AgZnCdTlS4 (Ama2) was studied in PET-OMat-S+D3(BJ) (machine-learned potential), where its formation energy equals -0.46 eV per atom.

PdRuSi3V (Pmm2) was studied in OFR2 (remark: doubtful: it includes the strain energy of another functional's geometry), where its formation energy equals -0.29 eV per atom.